First-principles data

compound & symmetry & case & theory & remark & mean electron mass [m_e] & lab value \\
\hline
AlLaO3 & #140 & +4.5% shear strain between [110] and [001] & r²SCAN & - & 0.65 & - \\
Al2BN3 & #71 & - & r²SCAN & doubtful & 0.78 & - \\
Mo2S3Se & #156 & -1% uniaxial strain along [0001] & GLLB-SC & doubtful & 0.58 & - \\
alpha-quartz O2Si & #154 & - & GGA-PBE & - & 0.51 & O2Si (amorphous): electron mass 0.5 m_e (film, tunnelling effective mass, thermally grown thin oxide, Fowler-Nordheim tunnelling) \\
SSeTe2W2 & #156 & - & rev-vdW-DF2 & - & 0.56 & - \\
Se3W & #130 & -1.5% biaxial strain in the (001) plane & optB88-vdW & - & 0.34 & - \\
MnO8Sr3V & #160 & +2% biaxial strain in the (0001) plane & GGA-PBEsol & - & 1.79 & - \\
Ba3Ti2SnO9 & Cmmm & -3% biaxial strain in the (001) plane & r²SCAN & doubtful & 1.71 & - \\
Ga2SSe & - & freestanding sheet, -0.5% biaxial strain in its plane & r²SCAN & - & 0.50 & - \\
AlGaN2 & #156 & - & GGA-PBE & - & 0.23 & - \\
AlGa2InO6 & #146 & - & GGA-PBE & - & 0.23 & - \\
S3Se5W4 & #8 & +1.5% biaxial strain in the (100) plane & DFT-LDA & doubtful & 0.52 & - \\
BrClK2 & #12 & +4.5% shear strain between [100] and [010] & optB88-vdW & - & 0.40 & - \\
Ge3O8Si & #5 & +1.6% biaxial strain in the (010) plane, other dimensions held & r²SCAN & - & 0.52 & - \\
BaLi2O7Ta2 & #139 & +1.5% uniaxial strain along [110], other dimensions held & GGA-PBEsol & - & 0.42 & - \\
corundum-type In2O3 & #167 & -1.5% uniaxial strain along [0001] & GGA-PBEsol & - & 0.16 & unstrained In2O3 (cubic, Ia-3): electron mass 0.3 m_e \\